DFT results

GaIr₆Fe₅ in Cmmm was studied in r2SCAN, where its electric field gradient V_zz at Ga equals -0.10 ×10²¹ V/m², its quadrupole asymmetry parameter for gallium equals 0.94, its magnitude of C_Q(Ga) equals 0.399 MHz and its highest pure quadrupole resonance frequency of gallium equals 0.227 MHz.
Within r2SCAN, Ca2IrZn3 in P63/mmc is found to have an electric field gradient V_zz at Ca of 1.46 ×10²¹ V/m², a quadrupole asymmetry parameter for calcium of 0.00, a magnitude of C_Q(Ca) of 1.44 MHz, a highest pure quadrupole resonance frequency of calcium of 0.308 MHz, an electric field gradient V_zz at Zn of 4.70 ×10²¹ V/m² and a quadrupole asymmetry parameter for zinc of 0.93.